Computed values

Calculations on Sc2Se2Te [Immm] (+1% biaxial strain in the (100) plane) with evGW@r²SCAN yield a calculated Eg^dir of 3.076 eV.
With DFT (PBEsol), we obtain for TaIrCoAl [R3m] (-1% biaxial strain in the (110) plane) a volume of 13.9 Å^3/atom.
Calculations on SnTi2 [No. 194] with MACE-MPA-0 (machine-learned potential) yield a formation enthalpy of -0.34 eV atom⁻¹.
Calculations on SnZnK2Te4 [No. 121] with r2SCAN meta-GGA yield an electron effective mass m* of 0.32 mₑ.
With DFT (PBEsol), we obtain for Al3PAsSb [No. 156] an orientationally averaged effective hole mass (harmonic average) of 0.245 mₑ, a Voigt–Reuss–Hill shear modulus of 36.40 GPa, a polycrystalline Young's modulus (Hill) of 92.62 GPa, a C11 of 122.4 GPa and a C12 of 42.42 GPa.
Calculations on ordered AgIn0.5Ga0.5 [No. 123] with DFT (PBEsol) yield a volume of 18.2 Å^3/atom.
With rVV10, we obtain for ScBa2AsS6 [No. 225] (remark: doubtful: it includes the strain energy of another functional's geometry) a formation enthalpy of -1.36 eV atom⁻¹.
Calculations on Cu2Ga2Ge [P-3m1] with DFT-LDA yield a DOS within ~0.2 eV of EF of 0.340 states/eV per atom.
Calculations on Ba2CN2O [No. 166] with DFT (PBEsol) yield an electron effective mass m* of 0.85 mₑ.
With DFT (PBEsol), we obtain for AlFeMnW [No. 216] a DOS within ~0.2 eV of EF of 0.260 states/eV per atom and a mean Fermi velocity ⟨vF⟩ of 2.208 10⁵ m/s.
Experimentally, unstrained HfS3 (P21/m) has a highest zone-centre phonon of 524 cm⁻¹ (298 K, Ag mode, Raman). With HSE06+D3, we obtain for hafnium trisulfide [No. 11] (+3.6% shear, axes [100] and [010]) (remark: without LO-TO splitting) a highest-frequency Γ mode without LO–TO splitting of 554 1/cm.
Calculations on Al2B2P3As [No. 156] (+3% shear, axes [0001] and [11-20]) with r2SCAN meta-GGA yield a frequency of the lowest Γ-point optical mode (negative values denote imaginary frequencies) of 69.26 1/cm.
Calculations on IrTi4 [No. 87] with TM yield a DOS within ~0.2 eV of EF of 1.304 states/eV per atom.
Calculations on CrB-type yttrium monosilicide [No. 63] (uniaxial ε_[100] = +1.6%, ε⊥ = 0) with DFT-LDA yield a DOS within ~0.2 eV of EF of 0.524 states/eV per atom, a mean Fermi velocity ⟨vF⟩ of 4.353 10⁵ m/s, a strain energy per atom of 2.879 meV/atom and a uniaxial normal stress (compression negative) of 2.800 GPa.
With DFT (PBEsol), we obtain for ordered Ba0.5Ca0.5Se [No. 166] a largest normal-mode wavenumber at the simulation cell's Brillouin-zone center of 206.7 1/cm.
With AM05, we obtain for ZnCuSr2 [No. 160] (ε_[11-20] = +3.6%, uniaxial) (remark: doubtful) a frequency of the lowest Γ-point optical mode (negative values denote imaginary frequencies) of 74.82 1/cm.